Computed values

In₉LaCa₂ (space group I4/mmm, no. 139), I4/mmm atomic arrangement with 67% mixed pairs; DFT-HSE06; DOS within ~0.4 eV of E_F 0.449 states/eV per atom
Li2Ge2Se3 (space group C2/m); MS2; ΔH_f -0.60 eV/atom
CdPb₆STe₆ (space group R3m, no. 160), ε_biax = +1% in the (0001) plane; DFT-r2SCAN; volume per atom 32.9 Å³/atom
C₈H₂₆In₂N₄ (space group P-1, no. 2); MVS; theoretical E_g (direct) 3.444 eV
AlIn₂N₂Sb (space group P-3m1, no. 164); PET-OMat-S (machine-learned potential); ΔH_f -0.06 eV/atom
Hg3MgS2Se2 (space group Cmm2); DFT-PBEsol; bulk modulus B 54 GPa
CuFeSr₂O₄ (space group C2/m, no. 12); DFT-PBEsol; magnetization M 0.00 μB/atom
low cristobalite (silicon dioxide); r2SCANh; theoretical bandgap energy 7.12 eV [expt.: SiO2 (phase not stated): band gap = 9.0 eV (indirect)]
Pt10InPb (space group Pmmm); DFT-PBEsol; bulk modulus B 234 GPa
C7H3F2P (space group P21/m); HSE06+D3(BJ) (remark: doubtful: the cell isn't fully relaxed); ΔH_f -0.11 eV/atom
Pt₂Nb (space group Fd-3m, no. 227); PET-OMat-S (machine-learned potential) (remark: without LO-TO splitting); highest-frequency Γ mode without LO–TO splitting 288 cm^-1
AlGaIn₂N₄ (space group Amm2, no. 38), +1% axial strain along [100] at fixed cross-section; DFT-HSE06; theoretical E_g (direct) 1.829 eV; 50th-percentile optical transition energy 7.975 eV; energy relative to the unstrained structure 1.218 meV per atom; applied uniaxial stress (σ > 0 for tension) 3.094 GPa
C₄H₁₀N₄O₂ (space group P-1, no. 2), at 4 GPa; HSE06+D3; unit-cell edge length a 4.860 Å; lattice constant b 7.440 Å; cell parameter along the c axis 8.481 Å; calculated density 1.716 g/cm^3; mean nearest-neighbor separation 1.085 Å
Al₆GaP₇ (space group R3m, no. 160); MACE-MPA-0 (machine-learned potential); volume per atom 20.7 Å³/atom
CaZn (space group Cmcm), +3.6% shear strain between [100] and [010]; DFT (LDA); DOS within ~0.2 eV of E_F 0.827 states/eV per atom; energy relative to the unstrained structure 1.787 meV per atom; shear stress 0.650 GPa
Fe₄VHf₃ (space group P4/mmm, no. 123); SevenNet-l3i5 (machine-learned potential); C44 17.69 GPa; Poisson's ratio from the Hill-averaged bulk and shear moduli 0.430; v_L (polycrystal) 4.520 km/s; transverse acoustic velocity v_T in polycrystalline form 1.579 km/s; Debye temperature (elastic) 218.7 K
La₆SbPO₆ (space group Cm, no. 8); DFT-r2SCAN; ΔH_f -3.14 eV/atom
ZnPtPdTe₆ (space group P312, no. 149); DFT (LDA) (remark: doubtful: it includes the strain energy of another functional's geometry); ΔH_f -0.30 eV/atom
Al₆ScMg (space group P4/mmm, no. 123); PET-OMat-S (machine-learned potential) (remark: without LO-TO splitting); highest-frequency Γ mode without LO–TO splitting 311 cm^-1
alpha-magnesium sesquicarbide, at 3 GPa; DFT-HSE06; longest C–neighbour distance in the first coordination sphere 1.317 Å; ΔV/V -2.928 %
Sc₃Al₅ (space group Cmmm, no. 65), in the Mg₅Sc₃ lattice; DFT-PBEsol; mean nearest-neighbor separation 3.022 Å; mean distance between the Al site and its first-shell neighbors 3.231 Å
anti-La2O3-type magnesium nitride, (11-20) biaxial strain, ε_∥ = +3%, ε_⊥ = 0; TM; electron band mass 0.15 m₀
Zn₃PbSSe₃ (space group Pmm2, no. 25); DFT-PBEsol (remark: doubtful); hole effective mass (harmonic mean over directions) 0.669 m₀
Sc2Fe2CSn2 (space group C2/m), no spin; MVS; DOS within ~0.4 eV of E_F 0.759 states/eV per atom